Relaxed structures from a DFT study of an ordered monolayer of the phosphonic acid C6H2F5O3P (R-PO(OH)2 → RPO3H* + ½ H2, R = pentafluorophenyl) on bare TiN(100)

They can include metastable forms, forms that only their symmetry keeps from distorting, and reference structures, such as a clean host or a free molecule. Many lattices were held, and may come from another functional. Learned potentials proposed many of the starting structures, and made any amorphous part.

A slab (12 C, 10 F, 2 H, 24 N, 6 O, 2 P and 24 Ti atoms), relaxed in rev-vdW-DF2 with the first 24 atoms held:
80
Lattice="-1.6569 8.2846 0 -5.7992 -3.3138 0 0 0 36" pbc="T T F"
N -4.142 -0.829 1
Ti -2.071 -0.414 1
N 0 0 1
Ti -4.557 1.243 1
N -2.485 1.657 1
Ti -0.414 2.071 1
N -4.971 3.314 1
Ti -2.9 3.728 1
N -0.828 4.142 1
Ti -5.385 5.385 1
N -3.314 5.799 1
Ti -1.243 6.213 1
Ti -4.142 -0.829 3.112
N -2.071 -0.414 3.112
Ti 0 0 3.112
N -4.557 1.243 3.112
Ti -2.485 1.657 3.112
N -0.414 2.071 3.112
Ti -4.971 3.314 3.112
N -2.9 3.728 3.112
Ti -0.828 4.142 3.112
N -5.385 5.385 3.112
Ti -3.314 5.799 3.112
N -1.243 6.213 3.112
Ti -6.194 -1.241 5.216
Ti -2.07 -0.414 5.227
Ti -4.576 1.242 5.232
Ti -7.023 2.902 5.216
Ti -2.898 3.729 5.228
Ti -5.405 5.384 5.233
N -3.316 5.799 5.25
N -4.135 -0.825 5.26
N -0.005 -0.002 5.252
N -2.487 1.657 5.25
N -4.964 3.318 5.26
N -0.833 4.14 5.252
Ti -2.481 1.66 7.248
Ti -3.306 5.796 7.248
N -4.544 1.259 7.336
N -0.423 2.056 7.291
N -5.372 5.401 7.336
N -1.251 6.199 7.292
Ti -4.136 -0.824 7.364
N -2.073 -0.414 7.358
Ti -0.013 -0.001 7.364
Ti -4.969 3.32 7.364
N -2.901 3.728 7.358
Ti -0.837 4.141 7.363
O -6.512 0.69 9.388
O -7.342 4.833 9.389
O -4.358 -0.717 9.498
O -5.188 3.425 9.498
F -1.838 1.563 10.04
F -2.667 5.704 10.039
P -5.36 0.192 10.241
P -6.19 4.334 10.241
H -3.889 -1.905 10.377
H -4.717 2.238 10.377
O -4.606 1.379 10.93
O -5.436 5.521 10.931
C -1.271 1.585 11.27
C -2.1 5.726 11.269
C -6.076 -0.789 11.588
C -6.906 3.352 11.587
F -2.529 -0.363 11.815
F -3.358 3.778 11.814
C -1.707 0.635 12.187
C -2.537 4.776 12.186
C -5.623 -0.778 12.915
C -6.454 3.365 12.914
F -4.712 0.124 13.343
F -5.544 4.266 13.343
C -1.232 0.674 13.496
C -2.063 4.816 13.495
C -6.099 -1.675 13.868
C -6.931 2.468 13.868
F -1.659 -0.235 14.391
F -2.49 3.908 14.39
F -5.651 -1.629 15.136
F -6.486 2.516 15.136

A slab (12 C, 10 F, 2 H, 24 N, 6 O, 2 P and 24 Ti atoms), relaxed in rev-vdW-DF2 with the first 24 atoms held:
80
Lattice="4.9708 -3.3138 0 4.9708 7.4561 0 0 0 36" pbc="T T F"
N 2.485 -1.657 1
Ti 4.556 -1.243 1
N 0 0 1
Ti 2.071 0.414 1
N 4.142 0.828 1
Ti 6.213 1.243 1
N 1.657 2.485 1
Ti 3.728 2.9 1
N 5.799 3.314 1
Ti 7.87 3.728 1
N 3.314 4.971 1
Ti 5.385 5.385 1
Ti 2.485 -1.657 3.112
N 4.556 -1.243 3.112
Ti 0 0 3.112
N 2.071 0.414 3.112
Ti 4.142 0.828 3.112
N 6.213 1.243 3.112
Ti 1.657 2.485 3.112
N 3.728 2.9 3.112
Ti 5.799 3.314 3.112
N 7.87 3.728 3.112
Ti 3.314 4.971 3.112
N 5.385 5.385 3.112
N 2.488 -1.652 5.25
Ti 2.072 0.423 5.236
Ti 6.205 1.238 5.236
Ti 7.867 3.729 5.23
Ti 5.382 5.387 5.229
Ti 4.567 -1.239 5.253
N 4.145 0.828 5.263
N 8.28 1.652 5.25
N 1.659 2.483 5.263
Ti 3.728 2.888 5.252
N 5.798 3.317 5.253
N 9.938 4.142 5.254
Ti 2.498 -1.628 7.268
N 2.082 0.405 7.294
N 6.226 1.237 7.293
Ti 8.262 1.635 7.268
N 3.72 2.907 7.35
N 7.87 3.732 7.337
N 5.381 5.384 7.336
N 4.547 -1.238 7.35
Ti 4.208 0.87 7.366
Ti 1.644 2.408 7.365
Ti 5.816 3.375 7.369
Ti 9.892 4.103 7.371
O 5.866 3.287 9.414
O 5.021 7.403 9.417
O 4.561 1.086 9.573
O 1.58 1.998 9.576
O 2.488 -0.379 9.999
H 3.372 0.126 9.996
H 6.98 0.152 9.993
O 7.105 1.162 9.992
P 1.24 0.597 10.1
P 5.724 1.939 10.096
F 4.812 -0.555 11.762
F 3.193 2.399 11.768
C 0.846 0.602 11.882
C 5.571 2.297 11.879
F 7.956 2.336 12.233
F 6.697 5.844 12.246
C 5.155 -1.643 12.49
C 4.333 2.497 12.492
C 1.138 -0.489 12.717
C 6.694 2.445 12.708
C 4.824 -1.618 13.84
C 4.188 2.788 13.844
C 0.826 -0.486 14.075
C 6.578 2.726 14.068
F 4.193 -0.544 14.368
F 2.957 2.957 14.378
C 5.154 -2.704 14.645
C 5.321 2.896 14.645
F 7.685 2.851 14.831
F 6.102 5.901 14.842
F 4.847 -2.699 15.951
F 5.206 3.169 15.953

A slab (12 C, 10 F, 2 H, 24 N, 6 O, 2 P and 24 Ti atoms), relaxed in rev-vdW-DF2 with the first 24 atoms held:
80
Lattice="7.4561 5.7992 0 -4.9708 3.3138 0 0 0 36" pbc="T T F"
N 0 0 1
N -2.485 1.657 1
Ti -0.414 2.071 1
N 1.657 2.485 1
Ti 3.728 2.9 1
Ti -2.9 3.728 1
N -0.828 4.142 1
Ti 1.243 4.557 1
N 3.314 4.971 1
Ti 5.385 5.385 1
N 0.829 6.628 1
Ti 2.9 7.042 1
Ti 0 0 3.112
Ti -2.485 1.657 3.112
N -0.414 2.071 3.112
Ti 1.657 2.485 3.112
N 3.728 2.9 3.112
N -2.9 3.728 3.112
Ti -0.828 4.142 3.112
N 1.243 4.557 3.112
Ti 3.314 4.971 3.112
N 5.385 5.385 3.112
Ti 0.829 6.628 3.112
N 2.9 7.042 3.112
N -2.48 1.664 5.238
Ti -0.415 2.094 5.236
Ti 3.709 2.895 5.235
N -4.968 3.314 5.239
Ti -2.882 3.74 5.232
Ti 1.242 4.539 5.24
Ti 5.365 5.394 5.205
N 0.829 6.623 5.242
Ti 2.919 7.022 5.228
N 1.651 2.484 5.264
N -0.827 4.15 5.272
N 3.309 4.962 5.265
Ti 0.844 6.617 7.235
Ti 2.49 9.103 7.228
N -0.416 2.064 7.344
N -2.923 3.716 7.313
N 5.405 5.378 7.261
N -1.231 6.22 7.311
Ti 4.973 7.441 7.314
Ti 1.633 2.526 7.401
Ti -0.855 4.146 7.423
N 1.24 4.571 7.378
Ti 3.333 4.964 7.386
N 2.891 7.045 7.353
O 1.755 2.519 9.478
O -1.192 4.219 9.454
O 3.792 4.922 9.484
O 4.989 7.205 9.457
H -3.104 2.57 10.017
O 6.276 5.083 9.97
P -2.485 4.676 10.125
P 4.863 5.803 10.08
O -3.54 3.476 10.286
H 7.085 5.571 10.293
F 2.203 6.305 11.401
F -0.936 2.849 11.833
C -2.034 4.973 11.86
C 4.53 6.038 11.852
F 1.787 3.735 12.13
C 3.217 6.272 12.285
C -1.299 3.967 12.503
F 6.829 5.869 12.522
C 2.54 2.741 12.648
C 5.522 6.042 12.841
C 2.903 6.487 13.623
C -0.95 4.034 13.846
C 2.876 2.83 14
F 1.62 6.667 14.002
C 5.232 6.239 14.189
F -0.257 3.029 14.423
C -1.343 5.137 14.6
C 3.915 6.472 14.581
F 2.461 3.876 14.749
F 6.211 6.195 15.113
F -1.017 5.221 15.901
F 3.618 6.651 15.877

A slab (12 C, 10 F, 2 H, 28 N, 6 O, 2 P and 28 Ti atoms), relaxed in rev-vdW-DF2 with the first 28 atoms held:
88
Lattice="-5.7992 7.4561 0 -5.7992 -3.3138 0 0 0 36" pbc="T T F"
Ti -6.214 -1.243 1
N -4.142 -0.829 1
Ti -2.071 -0.414 1
N 0 0 1
N -6.628 0.828 1
Ti -4.557 1.243 1
N -2.485 1.657 1
N -9.113 2.485 1
Ti -7.042 2.9 1
N -4.971 3.314 1
Ti -2.9 3.728 1
Ti -9.527 4.556 1
N -7.456 4.971 1
Ti -5.385 5.385 1
N -6.214 -1.243 3.112
Ti -4.142 -0.829 3.112
N -2.071 -0.414 3.112
Ti 0 0 3.112
Ti -6.628 0.828 3.112
N -4.557 1.243 3.112
Ti -2.485 1.657 3.112
Ti -9.113 2.485 3.112
N -7.042 2.9 3.112
Ti -4.971 3.314 3.112
N -2.9 3.728 3.112
N -9.527 4.557 3.112
Ti -7.456 4.971 3.112
N -5.385 5.385 3.112
Ti -6.231 -1.246 5.239
N -4.142 -0.831 5.247
Ti -2.054 -0.396 5.216
Ti -8.681 0.417 5.24
Ti -4.557 1.242 5.238
Ti -7.059 2.88 5.216
N -4.971 3.316 5.247
Ti -9.547 4.541 5.227
N -7.456 4.97 5.241
Ti -5.366 5.4 5.228
N -5.8 -3.312 5.261
N -6.622 0.825 5.259
N -2.492 1.659 5.258
N -9.113 2.482 5.261
Ti -4.143 -0.834 7.24
Ti -4.971 3.318 7.24
Ti -7.457 4.97 7.23
N -6.201 -1.234 7.342
N -2.087 -0.435 7.303
N -7.027 2.918 7.305
N -2.912 3.717 7.34
Ti -6.625 0.842 7.36
N -4.557 1.242 7.376
Ti -2.489 1.64 7.358
Ti -9.118 2.504 7.386
N -9.522 4.569 7.357
N -5.391 5.371 7.355
Ti -5.795 7.436 7.386
O -0.228 -0.025 9.435
O -8.891 2.498 9.436
O -6.795 0.968 9.489
O -2.321 1.506 9.488
F -2.814 -1.418 10.133
F -6.301 3.887 10.135
P -1.073 0.952 10.222
P -8.045 1.52 10.222
H -6.223 -0.286 10.28
H -2.893 2.757 10.277
O -6.014 -1.161 10.77
O -3.104 3.632 10.767
C -2.576 -1.025 11.413
C -6.539 3.492 11.414
C -1.738 0.073 11.664
C -7.38 2.397 11.664
F -9.733 4.616 12.146
F -5.179 5.306 12.148
C -3.178 -1.763 12.425
C -5.936 4.229 12.427
C -1.533 0.411 13.006
C -7.588 2.059 13.006
F -6.552 -1.862 13.362
F -8.371 1.019 13.36
C -2.947 -1.4 13.752
C -6.169 3.866 13.754
C -2.125 -0.313 14.044
C -6.996 2.782 14.044
F -9.293 5.337 14.748
F -5.62 4.582 14.751
F -1.901 0.028 15.327
F -7.226 2.444 15.327

A slab (12 C, 10 F, 2 H, 28 N, 6 O, 2 P and 28 Ti atoms), relaxed in rev-vdW-DF2 with the first 28 atoms held:
88
Lattice="-5.7992 7.4561 0 -5.7992 -3.3138 0 0 0 36" pbc="T T F"
Ti -6.214 -1.243 1
N -4.142 -0.829 1
Ti -2.071 -0.414 1
N 0 0 1
N -6.628 0.828 1
Ti -4.557 1.243 1
N -2.485 1.657 1
N -9.113 2.485 1
Ti -7.042 2.9 1
N -4.971 3.314 1
Ti -2.9 3.728 1
Ti -9.527 4.556 1
N -7.456 4.971 1
Ti -5.385 5.385 1
N -6.214 -1.243 3.112
Ti -4.142 -0.829 3.112
N -2.071 -0.414 3.112
Ti 0 0 3.112
Ti -6.628 0.828 3.112
N -4.557 1.243 3.112
Ti -2.485 1.657 3.112
Ti -9.113 2.485 3.112
N -7.042 2.9 3.112
Ti -4.971 3.314 3.112
N -2.9 3.728 3.112
N -9.527 4.557 3.112
Ti -7.456 4.971 3.112
N -5.385 5.385 3.112
Ti -6.215 -1.251 5.237
Ti -2.082 -0.425 5.241
Ti -8.696 0.417 5.216
N -6.622 0.832 5.242
Ti -4.533 1.231 5.217
Ti -7.066 2.914 5.223
N -4.975 3.312 5.237
Ti -9.509 4.56 5.24
Ti -5.389 5.391 5.236
N -4.144 -0.834 5.259
N -2.477 1.655 5.253
N -9.12 2.484 5.257
N -11.596 4.142 5.258
N -7.453 4.975 5.273
Ti -6.632 0.827 7.236
Ti -4.972 3.314 7.222
Ti -4.145 -0.798 7.346
N -2.059 -0.417 7.342
N -4.569 1.256 7.298
N -7.022 2.885 7.322
N -2.899 3.727 7.337
N -9.542 4.558 7.32
Ti -5.797 7.452 7.265
N -6.209 -1.239 7.37
Ti -2.469 1.676 7.359
Ti -9.111 2.45 7.376
Ti -7.465 4.961 7.415
N -5.392 5.378 7.368
O -2.639 1.623 9.422
O -8.967 2.487 9.444
O -7.718 4.769 9.483
O -4.118 -0.488 9.568
H -4.34 -1.933 10.131
P -3.728 0.865 10.145
P -8.754 3.84 10.109
O -5.107 1.683 10.213
O -10.173 4.517 10.261
H -5.05 2.601 10.563
F -5.888 4.009 11.323
F -7.691 -0.518 11.699
C -8.188 3.484 11.811
C -3.163 0.757 11.875
C -6.843 3.549 12.185
F -4.484 -1.178 12.352
C -2.288 1.72 12.411
F -10.394 2.905 12.537
C -3.58 -0.253 12.75
C -9.071 3.008 12.791
C -6.38 3.128 13.428
C -1.822 1.646 13.722
F -5.057 3.149 13.71
C -3.109 -0.361 14.056
C -8.643 2.614 14.058
F -6.805 -0.709 14.211
C -7.287 2.66 14.375
C -2.22 0.594 14.544
F -3.518 -1.372 14.851
F -9.528 2.179 14.976
F -6.857 2.258 15.582
F -1.767 0.514 15.806

A slab (12 C, 10 F, 2 H, 28 N, 6 O, 2 P and 28 Ti atoms), relaxed in rev-vdW-DF2 with the first 28 atoms held:
88
Lattice="-5.7992 7.4561 0 -5.7992 -3.3138 0 0 0 36" pbc="T T F"
Ti -6.214 -1.243 1
N -4.142 -0.829 1
Ti -2.071 -0.414 1
N 0 0 1
N -6.628 0.828 1
Ti -4.557 1.243 1
N -2.485 1.657 1
N -9.113 2.485 1
Ti -7.042 2.9 1
N -4.971 3.314 1
Ti -2.9 3.728 1
Ti -9.527 4.556 1
N -7.456 4.971 1
Ti -5.385 5.385 1
N -6.214 -1.243 3.112
Ti -4.142 -0.829 3.112
N -2.071 -0.414 3.112
Ti 0 0 3.112
Ti -6.628 0.828 3.112
N -4.557 1.243 3.112
Ti -2.485 1.657 3.112
Ti -9.113 2.485 3.112
N -7.042 2.9 3.112
Ti -4.971 3.314 3.112
N -2.9 3.728 3.112
N -9.527 4.557 3.112
Ti -7.456 4.971 3.112
N -5.385 5.385 3.112
Ti -6.218 -1.241 5.233
Ti -2.089 -0.413 5.233
N -6.628 0.831 5.247
Ti -4.537 1.246 5.241
N -9.113 2.485 5.243
Ti -7.023 2.914 5.228
Ti -2.918 3.709 5.216
Ti -9.508 4.576 5.222
Ti -5.403 5.366 5.231
N -5.798 7.454 5.242
N -4.15 -0.826 5.257
N -2.481 1.656 5.264
N -4.97 3.31 5.264
N -7.455 4.974 5.259
Ti -0.008 -0.001 7.229
Ti -6.631 0.831 7.24
Ti -9.118 2.488 7.233
Ti -4.145 -0.841 7.347
N -2.062 -0.403 7.33
N -8.686 0.434 7.297
N -4.568 1.228 7.345
N -9.538 4.539 7.318
N -6.215 -1.244 7.361
Ti -2.477 1.664 7.395
N -7.047 2.889 7.355
Ti -4.972 3.324 7.397
Ti -7.442 4.961 7.37
N -5.378 5.399 7.367
O -4.756 3.268 9.435
O -4.06 -1.055 9.526
O -2.596 1.827 9.456
O -7.622 5.06 9.457
F -7.785 1.359 10.017
P -3.814 2.357 10.212
P -8.915 5.37 10.158
H -4.44 0.291 10.357
O -9.666 3.967 10.375
H -10.566 4.004 10.762
O -4.601 1.154 10.868
C -8.181 1.143 11.297
C -3.222 3.377 11.601
F -6.183 6.097 11.565
C -2.769 -1.484 11.838
F -6.963 3.098 11.911
F -5.105 -1.543 12.291
C -7.747 2.057 12.25
C -7.294 6.268 12.328
C -3.84 -1.272 12.711
C -3.61 3.253 12.939
F -4.423 2.251 13.352
C -1.294 -0.713 13.622
C -8.167 1.909 13.571
C -8.997 0.845 13.918
C -3.677 -0.784 14.002
F -5.844 6.989 14.072
C -2.389 -0.501 14.459
F -7.779 2.802 14.502
F -4.739 -0.58 14.802
F -3.601 4.013 15.197
F -2.205 -0.03 15.702

A slab (12 C, 10 F, 2 H, 28 N, 6 O, 2 P and 28 Ti atoms), relaxed in rev-vdW-DF2 with the first 28 atoms held:
88
Lattice="-5.7992 7.4561 0 -5.7992 -3.3138 0 0 0 36" pbc="T T F"
Ti -6.214 -1.243 1
N -4.142 -0.829 1
Ti -2.071 -0.414 1
N 0 0 1
N -6.628 0.828 1
Ti -4.557 1.243 1
N -2.485 1.657 1
N -9.113 2.485 1
Ti -7.042 2.9 1
N -4.971 3.314 1
Ti -2.9 3.728 1
Ti -9.527 4.556 1
N -7.456 4.971 1
Ti -5.385 5.385 1
N -6.214 -1.243 3.112
Ti -4.142 -0.829 3.112
N -2.071 -0.414 3.112
Ti 0 0 3.112
Ti -6.628 0.828 3.112
N -4.557 1.243 3.112
Ti -2.485 1.657 3.112
Ti -9.113 2.485 3.112
N -7.042 2.9 3.112
Ti -4.971 3.314 3.112
N -2.9 3.728 3.112
N -9.527 4.557 3.112
Ti -7.456 4.971 3.112
N -5.385 5.385 3.112
Ti -6.234 -1.266 5.223
N -4.14 -0.834 5.246
Ti -2.049 -0.418 5.241
Ti -8.692 0.416 5.22
N -6.62 0.829 5.225
Ti -4.539 1.242 5.225
Ti -7.061 2.912 5.219
N -4.974 3.318 5.242
Ti -9.532 4.543 5.243
Ti -5.386 5.407 5.242
N -2.488 1.653 5.258
N -9.117 2.483 5.256
N -11.594 4.143 5.279
N -7.457 4.973 5.259
Ti -4.144 -0.823 7.236
Ti -6.627 0.83 7.232
Ti -4.958 3.312 7.228
N -6.204 -1.221 7.31
N -7.018 2.888 7.311
N -2.903 3.723 7.33
N -9.54 4.568 7.341
Ti -5.801 -3.297 7.42
N -2.081 -0.43 7.351
N -4.565 1.243 7.365
Ti -2.496 1.665 7.386
Ti -9.125 2.474 7.361
Ti -7.446 4.952 7.351
N -5.384 5.377 7.372
O -2.382 1.588 9.434
O -8.933 2.51 9.438
O -5.938 -3.012 9.545
F -6.757 0.834 9.488
O -7.54 4.698 9.489
P -1.456 0.675 10.229
P -8.116 3.491 10.241
H -7.782 5.992 10.246
C -6.182 1.466 10.557
F -4.819 -0.449 10.67
O -2.19 -0.603 10.753
C -6.701 2.664 11.036
C -5.184 0.736 11.187
H -9.908 3.881 11.395
F -2.679 3.363 11.454
O -8.936 4.002 11.494
C -1.216 1.488 11.851
C -6.121 3.139 12.22
C -7.651 -0.652 12.269
C -4.7 1.189 12.411
F -5.653 7.105 12.513
F -6.506 4.317 12.747
C -6.248 -2.48 12.819
C -5.167 2.403 12.919
F -3.837 0.448 13.13
C -7.484 -0.133 13.555
F -8.069 1.033 13.899
C -6.066 -1.998 14.109
F -4.694 2.847 14.1
C -6.687 -0.804 14.477
F -5.305 -2.661 14.997
F -6.508 -0.301 15.71

A slab (6 C, 5 F, 1 H, 16 N, 3 O, 1 P and 16 Ti atoms), relaxed in rev-vdW-DF2 with the first 16 atoms held:
48
Lattice="5.7992 3.3138 0 -4.9708 3.3138 0 0 0 36" pbc="T T F"
N 0 0 1
N -2.485 1.657 1
Ti -0.414 2.071 1
N 1.657 2.485 1
Ti 3.728 2.9 1
Ti -2.9 3.728 1
N -0.828 4.142 1
Ti 1.243 4.556 1
Ti 0 0 3.112
Ti -2.485 1.657 3.112
N -0.414 2.071 3.112
Ti 1.657 2.485 3.112
N 3.728 2.9 3.112
N -2.9 3.728 3.112
Ti -0.828 4.142 3.112
N 1.243 4.557 3.112
N -2.486 1.657 5.246
Ti -0.401 2.096 5.226
Ti 3.713 2.875 5.233
N -4.97 3.313 5.243
Ti -2.884 3.754 5.236
Ti 1.229 4.53 5.231
N 1.657 2.485 5.262
N -0.829 4.143 5.26
Ti 0 0.004 7.226
Ti -2.485 1.657 7.234
N -0.427 2.052 7.321
N 1.256 4.574 7.335
Ti 1.665 2.478 7.389
N 3.737 2.913 7.366
N -2.909 3.715 7.372
Ti -0.836 4.144 7.383
O 1.491 2.555 9.486
O -0.663 4.046 9.459
P 0.568 3.528 10.183
F -0.823 0.877 10.304
O 1.46 4.765 10.682
H 0.948 5.602 10.696
C -0.807 1.515 11.515
C -0.098 2.712 11.676
F 3.592 3.079 12.32
C 4.273 4.223 12.538
C -0.121 3.266 12.96
F 0.535 4.417 13.243
C -1.534 1.499 13.802
C -0.821 2.677 14.014
F 3.582 4.24 14.807
F -0.815 3.244 15.236

A slab (6 C, 5 F, 1 H, 16 N, 3 O, 1 P and 16 Ti atoms), relaxed in rev-vdW-DF2 with the first 16 atoms held:
48
Lattice="4.9708 -3.3138 0 3.3138 4.9708 0 0 0 36" pbc="T T F"
N 2.485 -1.657 1
Ti 4.556 -1.243 1
N 0 0 1
Ti 2.071 0.414 1
N 4.142 0.828 1
Ti 6.213 1.243 1
N 1.657 2.485 1
Ti 3.728 2.9 1
Ti 2.485 -1.657 3.112
N 4.556 -1.243 3.112
Ti 0 0 3.112
N 2.071 0.414 3.112
Ti 4.142 0.828 3.112
N 6.213 1.243 3.112
Ti 1.657 2.485 3.112
N 3.728 2.9 3.112
Ti 4.537 -1.229 5.248
N 0 0 5.244
Ti 2.092 0.402 5.243
Ti 6.196 1.257 5.242
N 1.657 2.485 5.245
Ti 3.745 2.884 5.243
N 2.484 -1.656 5.261
N 4.144 0.828 5.262
Ti 4.965 -3.308 7.239
Ti 1.659 2.473 7.244
N 6.241 1.238 7.335
N 3.702 2.906 7.339
Ti 2.474 -1.635 7.39
N 4.566 -1.254 7.381
N 2.063 0.424 7.369
Ti 4.157 0.814 7.394
O 4.442 0.894 9.466
O 5.511 3.29 9.471
P 5.038 2.059 10.22
F 1.989 1.333 10.433
O 6.294 1.51 11.067
H 6.932 2.23 11.26
C 2.495 2.019 11.482
C 3.811 2.501 11.49
F 5.314 -1.508 12.479
C 1.619 2.261 12.535
C 4.178 3.29 12.586
F 2.123 -1.169 12.653
C 6.993 -0.274 13.614
C 3.313 3.57 13.638
F 6.128 0.011 14.603
F 3.705 4.346 14.669

A slab (6 C, 5 F, 1 H, 16 N, 3 O, 1 P and 16 Ti atoms), relaxed in rev-vdW-DF2 with the first 16 atoms held:
48
Lattice="4.9708 -3.3138 0 3.3138 4.9708 0 0 0 36" pbc="T T F"
N 2.485 -1.657 1
Ti 4.556 -1.243 1
N 0 0 1
Ti 2.071 0.414 1
N 4.142 0.828 1
Ti 6.213 1.243 1
N 1.657 2.485 1
Ti 3.728 2.9 1
Ti 2.485 -1.657 3.112
N 4.556 -1.243 3.112
Ti 0 0 3.112
N 2.071 0.414 3.112
Ti 4.142 0.828 3.112
N 6.213 1.243 3.112
Ti 1.657 2.485 3.112
N 3.728 2.9 3.112
Ti 4.537 -1.23 5.248
N 0 0 5.243
Ti 2.092 0.402 5.242
Ti 6.196 1.255 5.244
N 1.657 2.485 5.245
Ti 3.745 2.884 5.243
N 2.485 -1.657 5.263
N 4.144 0.827 5.263
Ti 4.968 -3.307 7.236
Ti 1.659 2.472 7.247
N 6.24 1.237 7.343
N 3.702 2.906 7.336
Ti 2.474 -1.638 7.391
N 4.566 -1.255 7.384
N 2.064 0.422 7.362
Ti 4.158 0.814 7.395
O 4.403 0.913 9.472
O 5.48 3.304 9.48
F 1.868 1.499 10.202
P 4.955 2.097 10.231
O 6.147 1.57 11.175
C 2.338 2.078 11.332
H 6.811 2.273 11.337
C 3.655 2.545 11.432
F 5.119 -1.527 12.233
C 6.397 -1.088 12.371
C 3.976 3.248 12.597
F 1.912 -1.211 12.753
C 6.76 -0.407 13.528
C 3.074 3.438 13.639
F 5.859 -0.207 14.504
F 3.425 4.131 14.741
